DFT results

formula  system  theory  remark  shift on doping of the fourth-lowest level into which the conduction band edge splits [eV]  spectral weight of the fourth-lowest level into which the conduction band edge splits [%]
Cl-substituted 2H-WS2 (P63/mmc, 2.08% of S replaced, N_Cl = 7.7×10²⁰ cm⁻³)  bulk layered crystal, periodic array of neutral dopants, at the undoped r2SCAN+rVV10 lattice, no spin-orbit coupling  r2SCAN on r2SCAN+rVV10 geometries  not checked against measurements  0.008  22